formula, space group, system, functional, remark, result
Sr adatom on free-standing 1L 1H-WS2 with one top-face S atom exchanged for O, -, where it lands from above, r²SCAN+rVV10, -, net Bader charge of Sr 1.30 e; nearest-neighbor Sr–O distance 2.30 angstrom; nearest-neighbor Sr–S distance 3.10 angstrom; nearest-neighbor Sr–W distance 3.67 angstrom
Sr interstitial in a-HfO2, -, "charge +2, mean over cells", r2SCAN meta-GGA, a learned potential made the glass; a saddle is unconfirmed, atoms-in-molecules charge of Sr at the migration TS 1.54 e; total spin magnetic moment at the top of the migration barrier 0.0 μB; distance between Sr and the closest neighboring atom in the activated state of migration 2.20 angstrom; saddle-point strain energy of the amorphous network during migration 6.46 eV
HZO, Pc, "N replacing O complexed with Sr replacing Hf (NO–SrHf), polar orthorhombic phase, Hf and Zr in alternate (001) planes, charge -1, on the O site with 2 Hf at 2.12 to 2.24 Å and 2 Zr at 2.15 to 2.26 Å, atom: Sr with 7 O at 2.30 to 2.87 Å and 1 N at 2.53 Å, part of the defect", r2SCAN meta-GGA, -, Sr Bader charge q (ground state) 1.59 e
Sr interstitial in a-La2O3, -, "charge +2, mean over cells", r2SCAN meta-GGA, a learned potential made the glass, "Sr Bader charge, initial configuration of migration 1.58 e; total magnetisation at the starting point of the migration path 0.0 μB; nearest-neighbor distance of Sr in the initial state of migration 2.44 angstrom; E_strain(IS) of the amorphous host, migration -0.22 eV"
one Sr atom on free-standing monolayer GaSe with one Se vacancy in the upper face, -, where it lands from below, r²SCAN+rVV10, -, net Bader charge of Sr 1.53 e; m_Hirshfeld(Sr) 0.00 μB; M_tot 0.0 μB; nearest-neighbor Sr–Se distance 2.86 angstrom
isolated Sr atom dissolved in sp²-bonded a-BN, -, "charge +2, mean over cells' lowest sites", r2SCAN meta-GGA, the glass is a bond-switching model, net Bader charge of Sr 1.65 e; M_tot 0.0 μB